formula	symmetry	theory	result	expt.
cadmium metagermanate ilmenite	-	r²SCAN	r²SCAN mean hole effective mass m$_h$* 3.19 m₀; electron density-of-states effective mass 0.22 m₀; lightest principal electron mass 0.22 m₀; heaviest principal electron mass 0.23 m₀; interband spacing to the next-higher band at the electron band edge 4.26 eV; density of states effective mass of holes m$_{dh}$ 12.53 m₀	-
lead indium tantalate (Pb$_2$InTaO$_6$)	R3, no. 146	a calculation of effective masses (r2SCAN on HSE06's structure, without spin-orbit coupling)	r²SCAN mean hole effective mass m$_h$* 1.76 m₀; electron density-of-states effective mass 0.84 m₀; lightest principal electron mass 0.38 m₀; heaviest principal electron mass 0.41 m₀; interband spacing to the next-higher band at the electron band edge 1.19 eV; density of states effective mass of holes m$_{dh}$ 4.88 m₀	-
ilmenite-type ZnGeO3	R-3	r²SCAN	r²SCAN mean hole effective mass m$_h$* 3.06 m₀; electron density-of-states effective mass 0.25 m₀; lightest principal electron mass 0.25 m₀; heaviest principal electron mass 0.26 m₀; interband spacing to the next-higher band at the electron band edge 3.76 eV; density of states effective mass of holes m$_{dh}$ 10.44 m₀	-
delafossite CuInO2	R-3m	r²SCAN	r²SCAN mean hole effective mass m$_h$* 2.73 m₀; electron density-of-states effective mass 0.50 m₀; lightest principal electron mass 0.48 m₀; heaviest principal electron mass 0.56 m₀; interband spacing to the next-higher band at the electron band edge 3.81 eV; density of states effective mass of holes m$_{dh}$ 13.14 m₀	-
gallium mononitride (GaN)	-	a calculation of effective masses (r2SCAN on HSE06's structure, without spin-orbit coupling)	r²SCAN mean hole effective mass m$_h$* 1.52 m₀; electron density-of-states effective mass 0.19 m₀; lightest principal electron mass 0.18 m₀; heaviest principal electron mass 0.20 m₀; interband spacing to the next-higher band at the electron band edge 2.46 eV; density of states effective mass of holes m$_{dh}$ 2.54 m₀	hole mass = 0.6 m_e (density-of-states), electron mass = 0.2 m_e
Sr$_2$BiSbO$_6$	R$\bar{3}$, no. 148	a calculation of effective masses (r2SCAN on HSE06's structure, without spin-orbit coupling)	r²SCAN mean hole effective mass m$_h$* 1.17 m₀; electron density-of-states effective mass 1.00 m₀; lightest principal electron mass 0.49 m₀; heaviest principal electron mass 0.49 m₀; interband spacing to the next-higher band at the electron band edge 1.79 eV; density of states effective mass of holes m$_{dh}$ 3.77 m₀	-
lead tungsten oxide (PbWO$_4$)	Cc, no. 9	a calculation of effective masses (r2SCAN on HSE06's structure, without spin-orbit coupling)	r²SCAN mean hole effective mass m$_h$* 0.94 m₀; electron density-of-states effective mass 5.28 m₀; lightest principal electron mass 0.90 m₀; interband spacing to the next-higher band at the electron band edge 0.76 eV; density of states effective mass of holes m$_{dh}$ 1.22 m₀; lowest hole effective mass in any crystal direction 0.43 m₀	-
2H-copper scandium oxide	-	a calculation of effective masses (r2SCAN on HSE06's structure, without spin-orbit coupling)	r²SCAN mean hole effective mass m$_h$* 3.29 m₀; electron density-of-states effective mass 2.27 m₀; lightest principal electron mass 1.06 m₀; heaviest principal electron mass 1.21 m₀; interband spacing to the next-higher band at the electron band edge 0.72 eV; density of states effective mass of holes m$_{dh}$ 19.70 m₀	-
CaBePH	P4/nmm, no. 129	a calculation of effective masses (r2SCAN on HSE06's structure, without spin-orbit coupling)	r²SCAN mean hole effective mass m$_h$* 0.61 m₀; electron density-of-states effective mass 0.46 m₀; lightest principal electron mass 0.34 m₀; heaviest principal electron mass 0.91 m₀; interband spacing to the next-higher band at the electron band edge 0.70 eV; density of states effective mass of holes m$_{dh}$ 4.40 m₀	-
ScInS2	R-3m	r²SCAN	r²SCAN mean hole effective mass m$_h$* 0.30 m₀; electron density-of-states effective mass 1.94 m₀; lightest principal electron mass 0.87 m₀; heaviest principal electron mass 0.92 m₀; interband spacing to the next-higher band at the electron band edge 0.35 eV; density of states effective mass of holes m$_{dh}$ 0.39 m₀	-
TlBa2TaO6	Fm-3m	a calculation of effective masses (r2SCAN on HSE06's structure, without spin-orbit coupling)	r²SCAN mean hole effective mass m$_h$* 0.75 m₀; electron density-of-states effective mass 0.75 m₀; lightest principal electron mass 0.37 m₀; heaviest principal electron mass 0.37 m₀; interband spacing to the next-higher band at the electron band edge 1.80 eV; density of states effective mass of holes m$_{dh}$ 8.68 m₀	-
Pb$_2$ThO$_4$	I4/mmm, no. 139	a calculation of effective masses (r2SCAN on HSE06's structure, without spin-orbit coupling)	r²SCAN mean hole effective mass m$_h$* 1.09 m₀; electron density-of-states effective mass 0.33 m₀; lightest principal electron mass 0.31 m₀; heaviest principal electron mass 0.38 m₀; interband spacing to the next-higher band at the electron band edge 3.48 eV; density of states effective mass of holes m$_{dh}$ 3.18 m₀	-
Pb$_2$TiSnO$_6$	I4mm, no. 107	a calculation of effective masses (r2SCAN on HSE06's structure, without spin-orbit coupling)	r²SCAN mean hole effective mass m$_h$* 0.72 m₀; electron density-of-states effective mass 0.59 m₀; lightest principal electron mass 0.54 m₀; heaviest principal electron mass 0.83 m₀; interband spacing to the next-higher band at the electron band edge 0.21 eV; density of states effective mass of holes m$_{dh}$ 1.31 m₀	-
trilithium antimonide (Li$_3$Sb)	Fm$\bar{3}$m, no. 225	a calculation of effective masses (r2SCAN on HSE06's structure, without spin-orbit coupling)	r²SCAN mean hole effective mass m$_h$* 0.36 m₀; electron density-of-states effective mass 0.81 m₀; lightest principal electron mass 0.36 m₀; heaviest principal electron mass 0.36 m₀; interband spacing to the next-higher band at the electron band edge 2.34 eV; density of states effective mass of holes m$_{dh}$ 2.76 m₀	-
CaZn$_2$N$_2$	P$\bar{3}$m1, no. 164	a calculation of effective masses (r2SCAN on HSE06's structure, without spin-orbit coupling)	r²SCAN mean hole effective mass m$_h$* 0.73 m₀; electron density-of-states effective mass 0.16 m₀; lightest principal electron mass 0.16 m₀; heaviest principal electron mass 0.17 m₀; interband spacing to the next-higher band at the electron band edge 2.57 eV; density of states effective mass of holes m$_{dh}$ 1.37 m₀	-
Rb$_2$Pb$_2$O$_3$	R32, no. 155	a calculation of effective masses (r2SCAN on HSE06's structure, without spin-orbit coupling)	r²SCAN mean hole effective mass m$_h$* 0.42 m₀; electron density-of-states effective mass 0.81 m₀; lightest principal electron mass 0.53 m₀; heaviest principal electron mass 0.85 m₀; interband spacing to the next-higher band at the electron band edge 0.11 eV; density of states effective mass of holes m$_{dh}$ 0.40 m₀	-
MgGa2GeN4	I-42m	a calculation of effective masses (r2SCAN on HSE06's structure, without spin-orbit coupling)	r²SCAN mean hole effective mass m$_h$* 1.12 m₀; electron density-of-states effective mass 0.21 m₀; lightest principal electron mass 0.21 m₀; heaviest principal electron mass 0.22 m₀; interband spacing to the next-higher band at the electron band edge 1.18 eV; density of states effective mass of holes m$_{dh}$ 1.93 m₀	-
Li2ZnO2	P42/nmc	a calculation of effective masses (r2SCAN on HSE06's structure, without spin-orbit coupling)	r²SCAN mean hole effective mass m$_h$* 2.34 m₀; electron density-of-states effective mass 0.42 m₀; lightest principal electron mass 0.41 m₀; heaviest principal electron mass 0.44 m₀; interband spacing to the next-higher band at the electron band edge 1.67 eV; density of states effective mass of holes m$_{dh}$ 5.52 m₀	-
CuBS$_2$	I$\bar{4}$2d, no. 122	r²SCAN	r²SCAN mean hole effective mass m$_h$* 0.95 m₀; electron density-of-states effective mass 0.47 m₀; lightest principal electron mass 0.38 m₀; heaviest principal electron mass 0.78 m₀; interband spacing to the next-higher band at the electron band edge 1.21 eV; density of states effective mass of holes m$_{dh}$ 0.92 m₀	-
LuAgS$_2$	I4$_1$/amd, no. 141	a calculation of effective masses (r2SCAN on HSE06's structure, without spin-orbit coupling)	r²SCAN mean hole effective mass m$_h$* 0.63 m₀; electron density-of-states effective mass 0.29 m₀; lightest principal electron mass 0.29 m₀; heaviest principal electron mass 0.31 m₀; interband spacing to the next-higher band at the electron band edge 0.59 eV; density of states effective mass of holes m$_{dh}$ 1.83 m₀	-
CsCuO	Cmcm	a calculation of effective masses (r2SCAN on HSE06's structure, without spin-orbit coupling)	r²SCAN mean hole effective mass m$_h$* 1.00 m₀; electron density-of-states effective mass 2.36 m₀; lightest principal electron mass 0.55 m₀; heaviest principal electron mass 2.40 m₀; interband spacing to the next-higher band at the electron band edge 0.56 eV; density of states effective mass of holes m$_{dh}$ 2.52 m₀	-
In2GeSiO6	C2	a calculation of effective masses (r2SCAN on HSE06's structure, without spin-orbit coupling)	r²SCAN mean hole effective mass m$_h$* 3.25 m₀; electron density-of-states effective mass 5.41 m₀; lightest principal electron mass 2.30 m₀; heaviest principal electron mass 4.73 m₀; interband spacing to the next-higher band at the electron band edge 1.41 eV; density of states effective mass of holes m$_{dh}$ 3.72 m₀	-
ZrGeO3	R-3	r²SCAN	r²SCAN mean hole effective mass m$_h$* 0.85 m₀; electron density-of-states effective mass 5.52 m₀; lightest principal electron mass 1.12 m₀; heaviest principal electron mass 3.25 m₀; interband spacing to the next-higher band at the electron band edge 0.47 eV; density of states effective mass of holes m$_{dh}$ 0.85 m₀	-
MgZnO$_2$	P4/mmm, no. 123	a calculation of effective masses (r2SCAN on HSE06's structure, without spin-orbit coupling)	r²SCAN mean hole effective mass m$_h$* 0.92 m₀; electron density-of-states effective mass 0.27 m₀; lightest principal electron mass 0.27 m₀; heaviest principal electron mass 0.27 m₀; interband spacing to the next-higher band at the electron band edge 5.00 eV; density of states effective mass of holes m$_{dh}$ 2.68 m₀	-